{"formula": "AgAuGaTi", "sg": "P4/nmm", "xc": "TM", "remark": "doubtful: it includes the strain energy of another functional's geometry", "ΔH_mix relative to TiAu2Ga (P4/mmm) and TiAg2Ga (P4/mmm) [meV per atom]": -14.63}